First-principles data

tetragonal O4SmV (space group I4_1/amd)
functional: r²SCAN
V–O nearest-neighbor distance: 1.71 Å
Sm–O nearest-neighbor distance: 2.37 Å